crystal; space group; system; theory; result
MgSn(BO3)2; R-3; neutral V_O; r2SCAN; total magnetic moment difference (cell with one vacancy minus perfect cell) 0.00 Bohr magnetons
Hf4AsN4Te; P-6m2; -; r2SCAN; volume 15.7 Å³ per atom
Al7Ta16NbO48; Cm; -; r2SCAN; "density ρ 8.41 g/cm³; cohesive energy E_c 7.14 eV/atom"
SrRuO3; Pnma; neutral O vacancy, O-rich; r2SCAN; formation energy E_f 3.99 eV